Calculated properties

CCO* → C2* + O* on Mo(321)
functional: optB88-vdW//rev-vdW-DF2
remark: the same calculation in rev-vdW-DF2 missed its lab check
activation energy (Ea) relative to the adsorbed reactant state: 0.26 eV

Al(CH₃CH(CH₃)O)I2* → AlI₂* + CH₃CH(CH₃)O* on the Al-terminated γ-TiAl(110) surface
functional: r2SCAN+rVV10//rev-vdW-DF2
remark: the same calculation in rev-vdW-DF2 missed its lab check; the slab's lower magnetic state isn't used
activation energy (Ea) relative to the adsorbed reactant state: 0.90 eV
TS energy vs. gas-phase reactant: -2.11 eV

the reaction cyclo[CCH2CH2CHCHCH2CHCH]* → cyclo[CCCH2CH2CHCHCH2CH]* + H* on Rh(211)
functional: optB88-vdW//rev-vdW-DF2
remark: the same calculation in rev-vdW-DF2 missed its lab check
activation energy (Ea) relative to the adsorbed reactant state: 0.72 eV

B2* -> 2 B* on Al-terminated Al₃Ta(110)
functional: r2SCAN+rVV10//rev-vdW-DF2
remark: the same calculation in rev-vdW-DF2 missed its lab check
activation energy (Ea) relative to the adsorbed reactant state: 2.34 eV

metal–ligand bond scission on Ir(111) (Ir(cyclo[C(CH₂)CHCHCHCH])(cod)* → Ir(cod)* + cyclo[C(CH₂)CHCHCHCH]*), cod: 1,5-cyclooctadiene
functional: r2SCAN+rVV10//rev-vdW-DF2
remark: the same calculation in rev-vdW-DF2 missed its lab check
activation energy (Ea) relative to the adsorbed reactant state: 0.50 eV

the reaction CH3NH2* → CH3NH* + H* on Al-terminated RuAl(100)
functional: RPBE//rev-vdW-DF2
remark: the program warned about an electronic state
activation energy (Ea) relative to the adsorbed reactant state: 1.11 eV

reaction Co(iPr-amd)* → Co* + iPr-amd* on Co/Si-terminated CoSi(100), iPr-amd: N,N'-diisopropylacetamidinate
functional: rev-vdW-DF2
remark: this method missed its lab check; DFT didn't follow the whole path
activation energy (Ea) relative to the adsorbed reactant state: 1.38 eV

SiF₃CH₃* ⟶ SiF₂CH₃* + F* dissociation on the mixed Ru/Si-terminated (110) facet of RuSi (CsCl type)
functional: optB88-vdW//rev-vdW-DF2
remark: the same calculation in rev-vdW-DF2 missed its lab check
activation energy (Ea) relative to the adsorbed reactant state: 1.14 eV
TS energy vs. gas-phase reactant: 0.78 eV

CH₃C(CH₃)O* → CH₃C(CH₂)O* + H* on Ru(0001)
functional: r2SCAN+rVV10//rev-vdW-DF2
remark: the same calculation in rev-vdW-DF2 missed its lab check
activation energy (Ea) relative to the adsorbed reactant state: 0.25 eV
TS energy vs. gas-phase reactant: -1.06 eV

SiCl₂CH₃* → SiClCH₃* + Cl* on Cu(111)
functional: r2SCAN+rVV10//rev-vdW-DF2
remark: the same calculation in rev-vdW-DF2 missed its lab check
activation energy (Ea) relative to the adsorbed reactant state: 0.21 eV

C5H7O2* (acac) → CH₃CCHC(CH₃)O* + O* on mixed Al/Co-terminated CoAl(110), acac: acetylacetonate
functional: RPBE//rev-vdW-DF2
activation energy (Ea) relative to the adsorbed reactant state: 0.53 eV

SiF₃N(CH₃)₂(a) → N(CH₃)₂(a) + SiF₃(a) at the Si-terminated Mo₃Si(110) surface
functional: r2SCAN+rVV10//rev-vdW-DF2
remark: the same calculation in rev-vdW-DF2 missed its lab check; DFT didn't follow the whole path
activation energy (Ea) relative to the adsorbed reactant state: 0.33 eV
TS energy vs. gas-phase reactant: -0.36 eV

formation of SiCl* and an adsorbed fluorine atom from SiClF* on silicon-terminated C49-type TiSi₂(021) (Miller indices for a < c < b)
functional: optB88-vdW//rev-vdW-DF2
remark: the same calculation in rev-vdW-DF2 missed its lab check
activation energy (Ea) relative to the adsorbed reactant state: 0.86 eV

the reaction CNH2* → NH2* + C* on Mo/N-terminated β-Mo2N(001)
functional: optB88-vdW//rev-vdW-DF2
remark: the same calculation in rev-vdW-DF2 missed its lab check
activation energy (Ea) relative to the adsorbed reactant state: 0.57 eV

H atom transfer from adsorbed CH₃C(CH₂)NCCH₂ to the Si-terminated CoSi₂(111) surface, leaving CH₃C(CH)NCCH₂*
functional: rev-vdW-DF2
remark: this method missed its lab check
activation energy (Ea) relative to the adsorbed reactant state: 0.43 eV
TS energy vs. gas-phase reactant: -1.92 eV

SiF₃N(CH₃)₂* decomposition to N(CH₃)₂* + SiF₃* on an Si-terminated PtSi(011) slab with axes labelled so that b < a < c
functional: r2SCAN+rVV10//rev-vdW-DF2
remark: the same calculation in rev-vdW-DF2 missed its lab check
activation energy (Ea) relative to the adsorbed reactant state: 0.33 eV
TS energy vs. gas-phase reactant: -0.76 eV